Relaxed structures from a DFT study of an O vacancy holding one H in amorphous Sn-Zn oxide (Sn:Zn = 1:1)

They can include metastable forms and reference structures, such as a clean host or a free molecule. Learned potentials proposed many of the starting structures, and made any amorphous part.

A periodic cell (HO92Sn31Zn31, charge -1), relaxed in r2SCAN:
155
Lattice="12.5243 0 0 0 12.5243 0 0 0 12.5243" pbc="T T T"
Sn 11.823 5.945 0.002
O 1.041 12.126 0.021
Sn 6.001 1.82 0.146
O 7.847 2.954 0.111
Zn 4.896 5.512 0.117
O 1.039 6.904 0.173
Zn 1.035 10.169 0.154
Sn 4.246 8.675 0.256
O 3.966 1.343 0.421
O 6.232 8.8 0.413
Zn 8.342 11.466 0.377
O 9.889 0.193 0.585
O 1.465 2.22 0.901
Zn 2.441 0.345 1.098
Sn 3.254 3.157 1.145
O 5.262 3.717 1.212
O 4.026 6.918 1.243
O 11.012 7.289 1.237
O 12.334 4.806 1.538
Zn 1.98 6.234 1.623
Zn 11.577 9.035 1.715
Zn 8.563 3.682 1.849
Sn 12.356 2.923 1.904
Sn 9.134 7.319 1.966
O 0.694 9.925 2.021
O 6.41 1.563 2.127
O 10.291 2.695 2.214
O 4.274 9.51 2.175
Zn 6.432 9.502 2.23
O 7.854 10.879 2.173
O 9.259 5.411 2.33
O 2.505 4.55 2.366
Sn 10.198 0.74 2.491
O 12.232 0.919 2.532
O 7.277 7.725 2.74
O 9.933 8.96 2.814
O 10.85 11.365 2.825
O 2.329 11.971 2.824
Zn 6.851 0.002 3.068
O 3.731 2.359 3.146
Zn 4.074 7.54 3.126
O 2.144 7.333 3.218
Sn 0.352 11.517 3.193
Sn 5.73 3.182 3.29
O 7.604 3.835 3.59
O 8.695 0.311 3.716
Sn 3.725 10.826 3.701
O 5.683 11.134 3.733
O 0.48 3.245 3.846
Sn 9.187 10.545 3.754
Sn 2.66 3.816 4.237
Zn 9.039 5.031 4.288
O 4.603 4.574 4.357
O 0.109 9.899 4.553
O 9.16 6.997 4.696
O 5.179 7.55 4.666
Sn 1.231 8.202 4.685
O 12.129 7.005 4.801
Sn 7.217 7.662 4.758
O 2.958 9.405 4.828
Zn 12.484 4.981 4.854
O 7.787 9.582 4.865
O 5.926 2.064 4.971
Zn 12.27 1.861 5.144
O 0.237 12.441 5.078
Zn 4.228 1.316 5.259
O 1.835 5.245 5.322
O 9.966 11.41 5.425
O 3.632 12.057 5.354
Zn 6.362 10.754 5.572
O 10.375 2.034 5.747
O 10.643 4.985 5.694
Zn 9.062 0.61 5.807
O 2.701 2.436 5.766
Zn 5.087 5.605 5.905
O 6.991 6.174 6.064
Sn 10.614 7.128 6.146
Sn 11.72 10.831 6.135
O 7.135 12.425 6.086
Zn 3.983 8.357 6.226
Zn 1.961 12.127 6.175
Zn 6.879 2.89 6.37
O 10.661 9.127 6.53
O 0.146 3.176 6.603
O 1.815 7.84 6.588
O 5.558 9.427 6.711
Zn 2.093 5.925 7.113
O 1.006 10.593 7.122
Sn 10.709 3.499 7.155
O 8.557 3.8 7.258
O 5.856 4.311 7.338
O 3.995 6.584 7.269
Sn 1.861 2.595 7.628
O 1.266 0.677 7.675
O 9.167 6.837 7.661
O 11.841 7.199 7.881
O 8.953 0.714 8.011
Sn 7.515 5.623 7.968
Zn 0.701 8.583 7.968
O 7.917 10.404 7.979
Sn 7.165 12.348 8.048
Zn 9.74 9.897 8.088
O 11.239 11.402 8.083
O 6.58 1.812 8.201
O 3.761 2.146 8.347
O 1.797 4.447 8.363
Sn 6.253 9.353 8.568
O 11.227 2.309 8.798
Zn 8.375 2.485 8.764
O 6.305 7.187 8.75
O 10.72 4.849 8.876
Sn 0.697 11.645 8.903
Sn 5.327 3.25 9.03
O 4.193 8.925 9.062
Zn 10.526 0.473 9.198
O 5.783 11.405 9.159
Sn 4.3 6.804 9.279
Sn 10.418 6.867 9.344
O 7.043 4.321 9.609
O 1.187 9.654 9.575
O 4.242 4.803 9.729
O 9.98 8.879 9.71
O 2.615 11.977 9.766
O 2.344 6.618 9.868
Zn 3.498 1.216 10.13
O 8.516 6.384 10.216
Sn 3.117 10.129 10.235
O 12.183 0.021 10.33
O 1.927 2.439 10.305
O 9.178 2.983 10.406
Sn 11.216 3.577 10.415
Sn 2.22 4.534 10.378
O 7.038 9.31 10.43
H 9.48 0.299 10.565
O 5.249 2.123 10.761
O 11.691 7.15 10.85
Zn 1.095 7.675 10.927
O 0.303 4.622 11.052
Zn 6.188 11.099 11.119
O 4.934 7.266 11.211
Sn 8.228 4.589 11.289
Zn 0.752 1.448 11.501
Sn 7.04 7.579 11.478
Sn 9.635 9.609 11.548
O 4.454 10.478 11.681
Zn 9.474 1.577 11.775
O 10.212 4.838 11.835
O 11.489 2.228 11.946
O 2.396 9.046 11.851
O 6.89 0.033 12.166
O 3.183 4.516 12.167
Zn 11.573 11.998 12.165
O 6.889 5.721 12.306
O 11.508 10.014 12.323
O 8.78 7.958 12.517

A periodic cell (HO92Sn31Zn31, charge -1), relaxed in HSE06:
155
Lattice="12.5243 0 0 0 12.5243 0 0 0 12.5243" pbc="T T T"
O 8.763 7.988 0.007
O 1.033 12.144 0.013
O 7.823 2.978 0.109
Zn 4.895 5.52 0.131
Sn 5.996 1.832 0.15
O 1.03 6.869 0.181
Sn 4.242 8.676 0.246
Zn 1.032 10.19 0.15
O 3.964 1.367 0.441
O 6.218 8.789 0.412
Zn 8.337 11.491 0.373
O 9.893 0.199 0.582
O 1.455 2.233 0.937
Zn 2.423 0.364 1.111
Sn 3.249 3.165 1.148
O 5.246 3.724 1.233
O 4.013 6.937 1.241
O 11.003 7.28 1.21
O 12.307 4.777 1.525
Zn 1.987 6.245 1.64
Zn 11.562 9.036 1.683
Zn 8.582 3.69 1.847
Sn 9.139 7.324 1.947
Sn 12.375 2.924 1.967
O 0.672 9.936 2.01
O 6.398 1.57 2.122
O 10.311 2.676 2.208
O 4.268 9.518 2.163
Zn 6.441 9.498 2.22
O 7.86 10.879 2.172
O 9.255 5.431 2.341
O 2.489 4.54 2.373
Sn 10.212 0.727 2.476
O 12.234 0.913 2.558
O 7.302 7.725 2.741
O 9.932 8.951 2.809
O 10.854 11.358 2.817
O 2.319 11.941 2.817
Zn 6.859 0.01 3.065
Zn 4.059 7.582 3.132
O 3.73 2.37 3.159
O 2.135 7.328 3.247
Sn 0.345 11.506 3.197
Sn 5.733 3.189 3.283
O 7.594 3.849 3.57
O 8.718 0.302 3.698
Sn 9.191 10.539 3.733
Sn 3.722 10.819 3.693
O 5.67 11.143 3.727
O 0.485 3.248 3.877
Sn 2.674 3.831 4.24
Zn 9.03 5.048 4.289
O 4.608 4.571 4.355
O 0.128 9.894 4.559
O 9.164 7.003 4.734
O 5.202 7.565 4.66
Sn 7.231 7.664 4.748
Sn 1.232 8.199 4.707
O 2.973 9.389 4.809
O 7.788 9.58 4.841
O 5.92 2.065 4.949
Zn 12.496 4.98 4.905
O 12.139 7.008 4.851
O 0.224 12.425 5.076
Zn 4.203 1.319 5.173
Zn 12.263 1.854 5.173
O 1.852 5.233 5.343
O 3.612 12.06 5.319
O 9.977 11.383 5.4
Zn 6.369 10.752 5.562
O 10.648 4.989 5.72
Zn 9.081 0.585 5.807
O 10.371 2.035 5.765
O 2.705 2.45 5.755
Zn 5.095 5.617 5.898
O 6.995 6.183 6.054
Sn 11.721 10.818 6.128
O 7.145 12.421 6.096
Sn 10.612 7.123 6.173
Zn 4.002 8.367 6.233
Zn 1.955 12.127 6.166
Zn 6.837 2.863 6.389
O 10.678 9.12 6.543
O 0.141 3.173 6.627
O 1.816 7.848 6.597
O 5.556 9.454 6.734
Zn 2.118 5.927 7.128
O 1.004 10.603 7.112
Sn 10.698 3.503 7.158
O 8.554 3.801 7.259
O 5.856 4.313 7.343
O 4.006 6.593 7.279
Sn 1.881 2.605 7.604
O 1.296 0.69 7.678
O 9.158 6.817 7.683
Sn 7.505 5.613 7.945
O 11.815 7.201 7.9
O 8.942 0.698 8.024
Zn 0.684 8.578 7.971
O 7.916 10.398 7.991
Sn 7.168 12.34 8.047
Zn 9.746 9.893 8.095
O 11.254 11.401 8.06
O 6.576 1.809 8.213
O 3.766 2.178 8.353
O 1.815 4.43 8.37
Sn 6.258 9.351 8.577
O 6.309 7.184 8.737
O 11.183 2.327 8.79
Zn 8.38 2.48 8.758
O 10.711 4.854 8.879
Sn 0.718 11.646 8.883
Sn 5.338 3.26 9.042
O 4.204 8.918 9.077
Zn 10.545 0.473 9.178
O 5.802 11.406 9.156
Sn 4.316 6.798 9.286
Sn 10.403 6.86 9.362
O 7.046 4.351 9.598
O 1.195 9.668 9.555
O 4.248 4.803 9.731
O 9.982 8.871 9.721
O 2.629 11.954 9.748
O 2.363 6.599 9.868
Zn 3.499 1.216 10.105
Sn 3.108 10.11 10.227
O 12.202 0.008 10.297
O 1.953 2.44 10.34
O 8.523 6.403 10.262
O 9.159 2.995 10.407
Sn 11.201 3.588 10.403
Sn 2.227 4.518 10.381
O 7.03 9.298 10.433
H 9.488 0.276 10.566
O 5.258 2.137 10.77
O 11.694 7.119 10.847
Zn 1.108 7.631 10.943
O 0.303 4.607 11.034
Zn 6.166 11.108 11.115
O 4.941 7.269 11.208
Sn 8.222 4.597 11.283
Zn 0.745 1.459 11.498
Sn 7.04 7.579 11.486
Sn 9.622 9.613 11.538
O 4.438 10.459 11.669
Zn 9.493 1.582 11.757
O 10.207 4.83 11.83
O 2.389 9.045 11.847
O 11.474 2.212 11.876
Zn 11.568 11.993 12.124
O 6.866 0.04 12.174
O 3.184 4.51 12.169
O 6.888 5.726 12.297
O 11.49 10.015 12.304
Sn 11.819 5.923 12.522

A periodic cell (HO92Sn31Zn31, charge +1), relaxed in r2SCAN:
155
Lattice="12.5243 0 0 0 12.5243 0 0 0 12.5243" pbc="T T T"
Sn 11.854 5.841 0.038
Zn 4.887 5.582 0.053
O 8.689 8.258 0.123
Zn 1.007 10.235 0.126
O 0.922 12.191 0.066
Sn 5.903 1.874 0.164
O 7.784 3.101 0.16
O 0.966 6.948 0.215
Sn 4.256 8.745 0.228
O 3.873 1.399 0.41
O 6.215 8.815 0.438
O 9.733 0.212 0.487
Zn 7.966 11.809 0.741
O 1.396 2.263 0.921
O 10.923 7.479 0.962
Zn 2.394 0.374 1.118
Sn 3.167 3.216 1.101
O 5.181 3.763 1.189
O 4.005 6.976 1.202
Zn 2.073 6.317 1.579
O 12.174 4.846 1.684
Sn 12.275 2.923 1.884
Zn 8.507 3.867 1.893
O 10.148 2.637 1.977
O 0.707 9.932 1.992
O 6.387 1.607 2.114
Sn 9.015 7.462 2.071
O 8.044 10.581 2.093
Zn 11.794 8.776 2.17
O 4.294 9.554 2.186
O 2.445 4.608 2.334
Zn 6.398 9.564 2.267
O 9.256 5.565 2.401
Sn 10.13 0.696 2.467
O 12.137 0.967 2.588
O 10.847 11.344 2.738
O 2.332 11.967 2.825
O 7.196 7.813 2.873
O 10.087 8.844 3.034
O 3.605 2.376 3.104
O 2.111 7.454 3.146
Zn 4.066 7.58 3.094
Sn 5.656 3.242 3.223
Sn 0.347 11.53 3.178
Zn 6.659 0.371 3.588
O 7.503 3.913 3.564
O 8.62 0.227 3.663
Sn 9.223 10.537 3.75
Sn 3.747 10.811 3.73
O 0.413 3.28 3.816
O 5.722 11.192 3.796
Sn 2.539 3.874 4.206
O 4.521 4.5 4.355
Zn 8.747 5.186 4.396
O 0.133 9.884 4.523
O 5.802 1.833 4.74
Zn 12.387 5.063 4.711
O 12.082 7.098 4.691
O 5.085 7.42 4.662
Sn 1.279 8.183 4.731
Zn 3.908 1.307 4.844
O 9.031 7.103 4.781
Sn 7.072 7.814 4.932
O 3 9.388 4.881
O 7.826 9.688 4.888
Zn 12.264 1.852 5.121
O 0.268 12.431 5.067
O 1.741 5.349 5.247
O 3.604 12.05 5.346
O 10.044 11.477 5.37
O 10.39 2.053 5.731
O 2.649 2.493 5.727
O 10.628 5.065 5.674
Zn 6.482 10.856 5.69
Zn 5.069 5.486 5.887
O 6.975 6.04 5.931
Zn 9.134 0.604 5.954
Sn 10.581 7.176 6.086
Sn 11.748 10.805 6.116
Zn 4.006 8.256 6.226
Zn 1.962 12.084 6.217
O 7.159 0.037 6.325
Zn 6.432 2.223 6.47
O 5.816 9.14 6.522
O 10.649 9.148 6.546
O 0.157 3.187 6.558
O 1.827 7.801 6.622
Sn 10.737 3.562 7.109
Zn 2.07 5.868 7.087
O 1.019 10.558 7.134
O 5.884 4.079 7.25
O 8.684 3.812 7.336
O 3.997 6.464 7.251
Sn 1.836 2.571 7.605
O 9.096 6.808 7.627
O 1.234 0.65 7.698
Sn 7.497 5.477 7.801
O 11.822 7.186 7.833
O 7.951 10.334 7.89
Zn 0.704 8.554 7.979
O 9.079 0.772 8.057
O 11.266 11.356 8.065
Zn 9.771 9.892 8.166
O 6.594 1.735 8.369
O 3.735 2.15 8.362
O 1.773 4.42 8.357
Sn 7.315 12.263 8.365
Sn 6.298 9.252 8.483
O 6.339 7.082 8.689
O 11.369 2.413 8.772
Zn 8.397 2.519 8.784
Zn 10.764 0.587 8.889
O 10.728 4.866 8.932
O 4.174 8.845 8.898
O 5.617 11.196 8.943
Sn 0.698 11.595 8.94
Sn 5.331 3.236 9.051
Sn 4.328 6.766 9.25
Sn 10.367 6.83 9.223
O 7.09 4.357 9.575
O 1.214 9.614 9.576
O 4.256 4.785 9.738
O 10.01 8.822 9.757
O 2.565 11.963 9.822
O 2.347 6.59 9.853
Zn 3.453 1.223 10.132
Sn 3.208 10.113 10.127
H 7.803 12.151 10.093
O 12.073 0.054 10.289
O 1.896 2.445 10.351
Sn 11.211 3.564 10.426
Sn 2.217 4.518 10.351
O 8.641 6.501 10.428
O 7.031 9.318 10.363
O 9.205 2.9 10.496
O 5.189 2.174 10.793
O 11.623 7.163 10.884
Zn 6.217 11.142 10.931
Zn 1.258 7.669 10.992
O 0.288 4.651 11.076
O 4.929 7.313 11.169
Sn 8.22 4.649 11.274
Zn 0.747 1.431 11.534
Sn 7.057 7.674 11.484
O 4.508 10.478 11.587
Sn 10.43 8.617 11.716
O 2.412 9.118 11.838
O 10.214 4.788 11.906
O 11.519 2.272 12.029
Zn 11.431 12.056 12.107
O 6.683 0.062 12.194
O 3.124 4.605 12.159
O 11.542 10.124 12.191
Zn 9.511 2.048 12.305
O 6.887 5.803 12.3

A periodic cell (HO92Sn31Zn31, charge +1), relaxed in HSE06:
155
Lattice="12.5243 0 0 0 12.5243 0 0 0 12.5243" pbc="T T T"
Sn 11.846 5.818 0.034
Zn 4.882 5.587 0.062
O 8.686 8.255 0.116
Zn 1.002 10.239 0.133
O 0.923 12.194 0.052
Sn 5.889 1.877 0.161
O 7.782 3.105 0.153
O 0.946 6.921 0.237
Sn 4.256 8.737 0.223
O 3.866 1.417 0.423
O 6.207 8.791 0.435
O 9.742 0.215 0.476
Zn 7.98 11.828 0.72
O 1.381 2.275 0.939
O 10.908 7.462 0.95
Zn 2.378 0.385 1.124
Sn 3.159 3.22 1.098
O 5.167 3.763 1.195
O 3.99 6.989 1.202
Zn 2.066 6.322 1.607
O 12.149 4.822 1.672
Sn 12.296 2.925 1.945
Zn 8.519 3.861 1.891
O 10.179 2.621 1.969
Sn 9.008 7.468 2.048
O 0.689 9.94 1.997
O 6.369 1.617 2.103
Zn 11.759 8.802 2.131
O 8.03 10.603 2.084
O 4.296 9.565 2.176
O 2.429 4.593 2.338
Zn 6.404 9.559 2.253
Sn 10.149 0.684 2.441
O 9.227 5.584 2.4
O 12.142 0.959 2.603
O 10.853 11.341 2.736
O 2.321 11.945 2.82
O 7.216 7.82 2.881
O 10.06 8.851 3.012
O 3.604 2.387 3.102
Zn 4.059 7.611 3.103
Sn 5.648 3.239 3.213
O 2.11 7.44 3.184
Sn 0.343 11.524 3.19
O 7.486 3.916 3.544
O 8.639 0.226 3.624
Zn 6.671 0.379 3.572
Sn 9.211 10.546 3.728
Sn 3.747 10.815 3.721
O 0.424 3.279 3.844
O 5.706 11.209 3.8
Sn 2.556 3.873 4.205
O 4.529 4.493 4.352
Zn 8.703 5.217 4.375
O 0.142 9.888 4.531
O 5.806 1.839 4.731
O 12.098 7.107 4.743
O 5.111 7.436 4.658
Sn 1.279 8.198 4.744
Zn 3.915 1.308 4.835
Zn 12.411 5.068 4.771
O 9.037 7.109 4.813
Sn 7.086 7.825 4.933
O 3.013 9.385 4.858
O 7.82 9.695 4.868
Zn 12.255 1.849 5.149
O 0.251 12.421 5.067
O 1.766 5.321 5.267
O 10.042 11.462 5.347
O 3.582 12.053 5.321
O 2.656 2.496 5.719
O 10.657 5.077 5.717
Zn 6.478 10.859 5.687
O 10.386 2.062 5.755
Zn 5.085 5.492 5.883
O 6.984 6.058 5.939
Zn 9.151 0.587 5.977
Sn 10.584 7.173 6.109
Sn 11.736 10.797 6.11
Zn 4.025 8.261 6.221
Zn 1.95 12.084 6.206
O 7.16 0.035 6.337
Zn 6.417 2.221 6.474
O 5.83 9.144 6.539
O 0.157 3.174 6.585
O 1.837 7.81 6.618
O 10.654 9.145 6.552
Sn 10.736 3.568 7.119
Zn 2.098 5.872 7.095
O 1.007 10.565 7.122
O 5.895 4.085 7.258
O 4.011 6.472 7.26
O 8.694 3.831 7.354
Sn 1.857 2.577 7.585
O 9.098 6.798 7.645
O 1.261 0.661 7.703
Sn 7.499 5.48 7.804
O 11.806 7.203 7.85
O 7.95 10.333 7.917
Zn 0.704 8.556 7.976
O 11.276 11.36 8.043
O 9.072 0.758 8.068
Zn 9.776 9.886 8.174
O 6.59 1.737 8.372
O 3.746 2.174 8.355
O 1.791 4.405 8.36
Sn 7.313 12.261 8.368
Sn 6.298 9.255 8.493
O 6.339 7.086 8.688
O 11.326 2.424 8.769
Zn 8.399 2.514 8.776
Zn 10.778 0.584 8.873
O 10.748 4.877 8.932
O 4.18 8.84 8.921
O 5.627 11.193 8.938
Sn 0.717 11.596 8.918
Sn 5.342 3.246 9.056
Sn 10.364 6.824 9.232
Sn 4.34 6.761 9.255
O 7.082 4.38 9.575
O 1.223 9.634 9.56
O 4.257 4.785 9.731
O 10.013 8.809 9.769
O 2.584 11.943 9.797
O 2.362 6.571 9.855
Zn 3.455 1.221 10.099
Sn 3.192 10.094 10.129
H 7.794 12.172 10.091
O 12.089 0.023 10.26
Sn 2.222 4.503 10.349
O 1.915 2.445 10.368
Sn 11.201 3.574 10.414
O 8.646 6.501 10.44
O 7.016 9.304 10.368
O 9.188 2.932 10.487
O 5.194 2.186 10.795
O 11.612 7.146 10.893
Zn 6.192 11.143 10.929
Zn 1.286 7.618 11.026
O 0.287 4.645 11.066
O 4.931 7.306 11.169
Sn 8.216 4.651 11.266
Zn 0.738 1.439 11.528
Sn 7.054 7.668 11.482
O 4.49 10.453 11.582
Sn 10.427 8.592 11.714
O 2.407 9.105 11.839
O 11.501 2.252 11.948
O 10.21 4.784 11.901
Zn 11.437 12.033 12.071
O 6.659 0.066 12.199
O 3.121 4.593 12.154
O 11.521 10.097 12.209
Zn 9.522 2.064 12.291
O 6.889 5.804 12.285

A periodic cell (HO92Sn31Zn31, charge +1), relaxed in r2SCAN:
155
Lattice="12.5243 0 0 0 12.5243 0 0 0 12.5243" pbc="T T T"
Sn 11.787 5.99 0.007
Zn 4.858 5.493 0.121
O 0.996 6.952 0.122
O 8.78 7.764 0.095
Sn 5.987 1.866 0.169
O 7.82 3.019 0.197
Sn 4.298 8.694 0.228
Zn 8.439 11.271 0.2
O 6.285 8.85 0.339
Zn 1.194 10.187 0.257
O 9.922 0.137 0.372
O 3.953 1.359 0.385
O 1.46 2.211 0.919
Zn 2.46 0.364 1.125
Sn 3.226 3.168 1.146
O 5.227 3.711 1.216
O 4.03 6.944 1.208
O 11.021 7.336 1.264
O 12.325 4.818 1.502
Zn 1.978 6.243 1.556
Sn 12.313 2.926 1.833
O 10.197 2.577 1.913
Zn 11.701 8.996 1.877
Zn 8.493 3.713 1.965
O 6.37 1.575 2.138
Sn 9.175 7.261 2.108
O 0.809 9.914 2.102
O 7.902 10.821 2.079
O 4.353 9.53 2.162
Zn 6.469 9.46 2.195
Sn 10.218 0.622 2.326
O 2.47 4.567 2.353
O 12.207 0.919 2.51
O 9.327 5.357 2.477
O 10.891 11.289 2.711
O 7.278 7.706 2.75
O 2.36 11.998 2.841
Zn 6.865 12.445 2.836
O 10.001 8.912 2.891
O 3.671 2.352 3.139
Zn 4.04 7.566 3.109
O 2.111 7.329 3.168
Sn 0.384 11.538 3.208
Sn 5.668 3.144 3.334
O 8.703 0.291 3.562
O 7.533 3.823 3.664
Sn 9.197 10.512 3.704
Sn 3.757 10.839 3.715
O 0.362 3.255 3.808
O 5.704 11.212 3.762
Sn 2.596 3.819 4.222
O 4.541 4.54 4.375
Zn 8.891 5.053 4.43
Sn 1.214 8.196 4.648
O 0.101 9.905 4.553
O 9.127 7.046 4.692
O 5.145 7.51 4.665
Zn 12.401 4.999 4.783
O 12.085 7.02 4.781
Sn 7.168 7.687 4.771
O 2.955 9.382 4.771
O 7.766 9.611 4.831
O 5.865 2.018 5.002
Zn 12.236 1.878 5.144
O 0.224 12.457 5.077
Zn 4.151 1.311 5.274
O 1.751 5.245 5.287
O 9.982 11.44 5.326
O 3.605 12.035 5.391
Zn 9.031 0.66 5.529
Zn 6.439 10.865 5.573
O 10.575 5.002 5.716
O 10.339 1.978 5.839
O 2.612 2.425 5.753
Zn 5.065 5.595 5.882
O 7.017 6.071 5.967
Sn 10.583 7.151 6.136
Sn 11.702 10.839 6.102
Zn 3.953 8.355 6.188
Zn 1.935 12.145 6.2
O 7.338 12.489 6.194
Zn 6.849 2.807 6.398
O 10.626 9.149 6.51
O 0.085 3.191 6.604
O 1.776 7.842 6.556
O 5.52 9.489 6.617
Zn 2.063 5.918 7.063
O 0.967 10.593 7.146
Sn 10.657 3.529 7.167
O 3.954 6.577 7.236
O 8.538 3.709 7.326
O 5.839 4.295 7.347
Sn 1.804 2.612 7.626
O 9.107 6.808 7.634
O 1.202 0.687 7.697
Sn 7.469 5.574 7.923
O 11.779 7.236 7.917
Zn 0.684 8.586 7.94
O 7.849 10.367 7.929
Zn 9.704 9.937 8.037
O 11.176 11.424 8.026
O 6.558 1.78 8.166
Sn 7.201 12.334 8.158
O 3.707 2.148 8.359
O 1.774 4.469 8.351
Sn 6.165 9.333 8.477
O 6.253 7.17 8.614
O 11.203 2.359 8.801
O 10.64 4.869 8.91
Sn 0.674 11.637 8.915
Zn 10.631 0.527 9.025
Zn 8.29 2.486 8.952
Sn 5.296 3.224 9.025
O 4.172 8.924 9.021
O 8.747 0.534 9.12
Sn 4.283 6.788 9.247
O 5.751 11.356 9.17
Sn 10.322 6.869 9.317
O 7.072 4.231 9.617
O 1.163 9.618 9.594
O 4.232 4.798 9.737
O 9.708 8.865 9.661
O 2.569 11.977 9.772
O 2.329 6.657 9.88
H 8.167 9.095 9.919
Zn 3.424 1.256 10.151
O 8.441 6.373 10.231
Sn 3.11 10.129 10.213
O 12.078 0.011 10.31
O 1.855 2.484 10.314
O 7.216 9.141 10.275
Sn 11.213 3.613 10.43
Sn 2.187 4.581 10.368
O 9.234 2.931 10.568
O 5.26 2.066 10.743
Zn 1.069 7.768 10.917
O 0.236 4.805 10.956
O 11.409 7.414 10.97
Zn 5.99 11.507 11.093
O 4.981 7.308 11.155
Sn 8.214 4.588 11.315
Zn 0.769 1.433 11.546
Sn 7.056 7.51 11.549
O 4.486 10.492 11.617
Sn 10.015 9.195 11.692
O 10.196 4.882 11.855
O 2.459 9.054 11.852
O 11.587 2.341 12.01
Zn 11.624 11.886 12.125
O 3.128 4.54 12.169
O 6.949 0.065 12.259
Zn 9.57 1.961 12.262
O 6.829 5.658 12.322
O 11.764 9.944 12.364
O 1.082 12.138 12.518

A periodic cell (HO92Sn31Zn31, charge +1), relaxed in HSE06:
155
Lattice="12.5243 0 0 0 12.5243 0 0 0 12.5243" pbc="T T T"
Zn 4.866 5.511 0.137
O 8.789 7.931 0.07
Sn 5.962 1.925 0.187
O 7.808 3.047 0.197
O 1.017 6.914 0.163
Sn 4.276 8.693 0.218
Zn 1.101 10.176 0.176
O 6.257 8.847 0.313
Zn 8.31 11.472 0.261
O 9.895 0.188 0.407
O 3.956 1.38 0.431
O 1.457 2.212 0.939
Zn 2.438 0.36 1.119
Sn 3.221 3.172 1.156
O 5.218 3.729 1.234
O 4.03 6.968 1.217
O 11.02 7.256 1.252
O 12.31 4.777 1.495
Zn 1.979 6.248 1.609
Zn 11.657 8.962 1.76
O 10.223 2.589 1.928
Sn 12.339 2.917 1.894
Zn 8.488 3.725 1.974
Sn 9.175 7.273 2.031
O 0.728 9.925 2.025
O 6.378 1.612 2.142
O 7.859 10.865 2.105
O 4.359 9.548 2.15
Zn 6.472 9.459 2.162
Sn 10.219 0.644 2.348
O 2.46 4.549 2.369
O 12.205 0.905 2.505
O 9.269 5.395 2.476
O 7.305 7.715 2.728
O 10.862 11.307 2.715
O 9.97 8.923 2.816
O 2.327 11.944 2.815
Zn 6.837 12.505 2.928
Zn 4.037 7.617 3.123
O 3.683 2.369 3.154
O 2.117 7.326 3.214
Sn 0.354 11.506 3.185
Sn 5.674 3.156 3.346
O 8.708 0.322 3.568
O 7.527 3.835 3.673
Sn 9.183 10.501 3.671
Sn 3.743 10.84 3.71
O 0.372 3.242 3.839
O 5.668 11.25 3.791
Sn 2.617 3.826 4.234
O 4.553 4.538 4.387
Zn 8.898 5.082 4.426
O 0.114 9.891 4.537
O 9.146 7.07 4.734
O 5.186 7.531 4.662
Sn 7.199 7.68 4.741
Sn 1.214 8.188 4.678
O 2.971 9.366 4.749
Zn 12.416 4.989 4.84
O 12.1 7.016 4.842
O 7.75 9.607 4.793
O 5.87 2.007 4.992
O 0.19 12.432 5.051
Zn 4.143 1.306 5.233
Zn 12.231 1.866 5.175
O 1.77 5.225 5.311
O 9.97 11.393 5.294
O 3.561 12.045 5.352
Zn 9.056 0.625 5.534
Zn 6.437 10.855 5.576
O 2.616 2.43 5.741
O 10.577 5.002 5.739
O 10.339 1.972 5.863
Zn 5.094 5.609 5.884
O 7.04 6.087 5.963
Sn 11.688 10.819 6.08
Sn 10.584 7.142 6.174
Zn 3.972 8.364 6.192
Zn 1.9 12.143 6.171
O 7.354 12.47 6.225
Zn 6.834 2.785 6.414
O 10.639 9.14 6.534
O 0.085 3.184 6.629
O 1.795 7.851 6.569
O 5.502 9.527 6.656
Zn 2.096 5.918 7.08
O 0.947 10.601 7.115
Sn 10.656 3.528 7.176
O 3.978 6.581 7.246
O 8.548 3.71 7.337
O 5.864 4.291 7.35
Sn 1.83 2.613 7.603
O 1.225 0.696 7.691
O 9.12 6.795 7.693
Sn 7.485 5.565 7.907
O 11.763 7.234 7.915
Zn 0.665 8.582 7.935
O 7.864 10.341 7.965
O 11.178 11.422 7.989
Zn 9.73 9.915 8.077
O 6.579 1.769 8.192
Sn 7.227 12.314 8.175
O 3.739 2.169 8.329
O 1.806 4.442 8.355
Sn 6.167 9.326 8.487
O 6.268 7.158 8.604
O 11.159 2.356 8.794
O 10.665 4.86 8.912
Sn 0.69 11.634 8.883
Zn 10.644 0.514 9.002
Zn 8.313 2.473 8.955
Sn 5.325 3.226 9.03
O 8.756 0.51 9.137
O 4.199 8.902 9.059
O 5.778 11.352 9.174
Sn 4.317 6.763 9.254
Sn 10.361 6.854 9.367
O 7.082 4.276 9.615
O 1.169 9.651 9.551
O 4.255 4.78 9.729
O 9.775 8.869 9.748
O 2.593 11.947 9.733
O 2.376 6.606 9.873
H 8.165 8.999 9.872
Zn 3.44 1.231 10.073
O 7.239 9.078 10.249
Sn 3.083 10.097 10.196
O 1.906 2.453 10.309
O 8.484 6.394 10.3
O 12.088 12.501 10.27
Sn 11.215 3.601 10.418
Sn 2.221 4.534 10.366
O 9.221 2.947 10.57
O 5.256 2.085 10.751
O 11.62 7.209 10.865
Zn 1.087 7.642 10.913
O 0.291 4.682 10.99
Zn 5.877 11.577 11.089
O 4.999 7.275 11.162
Sn 8.231 4.599 11.309
Zn 0.786 1.457 11.537
Sn 7.066 7.503 11.559
O 4.438 10.478 11.611
Sn 9.744 9.531 11.683
O 2.428 9.037 11.83
O 11.573 2.287 11.943
O 10.213 4.852 11.857
Zn 11.61 11.952 12.111
O 6.849 0.13 12.245
O 3.159 4.511 12.164
Zn 9.591 2.024 12.29
O 11.592 9.969 12.321
O 6.877 5.676 12.355
Sn 11.822 5.947 12.511
O 1.066 12.138 12.49
